Formula & Space group & Theory & Remark & ΔH$_f$ [eV per atom] \\
\hline
Au$_2$Pd$_2$SnSb & No. 160 & HSE & - & -0.23 \\
Fe8Co2SnSi & I4/mmm & r²SCAN+rVV10 & doubtful: it includes the strain energy of another functional's geometry & 0.02 \\
K$_2$YBiSeS$_3$ & No. 6 & HSE & - & -1.44 \\
Zr$_6$Ga$_2$Al & No. 189 & SCAN & - & -0.45 \\
LiCuGa$_2$S$_4$ & No. 121 & TM & doubtful: it includes the strain energy of another functional's geometry & -0.81 \\
Sr$_6$ZrO$_8$ & No. 225 & GGA-PBEsol & - & -3.01 \\
CdSnO$_3$ & No. 161 & r²SCAN & - & -1.63 \\
BeZn$_3$S$_4$ & No. 215 & HSE & doubtful: it includes the strain energy of another functional's geometry & -0.98 \\
SrScAgTe$_3$ & No. 63 & r²SCAN+D3(BJ) & doubtful: it includes the strain energy of another functional's geometry & -1.29 \\
Sc$_3$In$_2$YN$_6$ & No. 38 & HSE & - & -1.21 \\
Ag5Sn & C2 & MACE-MPA-0 (machine-learned potential) & - & -0.01 \\
HfVAl$_2$ & No. 123 & MACE-MPA-0 (machine-learned potential) & - & -0.24 \\